formula & space group & theory & avg. m$_{h}$* [m₀] \\
\hline
orthorhombic ZnBeO$_{2}$ & Pmc2$_{1}$ & r²SCAN, averaged at 300 K, over all directions & 1.65 \\